Simulation summary

| Crystal | Space group | Theory | Quasiparticle ionisation energy (IE) from G_0W_0 [eV] | G0W0 electron affinity [eV] |
|---|---|---|---|---|
| TlBi2ReO8 (001) | C2/m, no. 12 | G0W0@r2SCAN, with the vacuum from r2SCAN | 8.64 | 5.13 |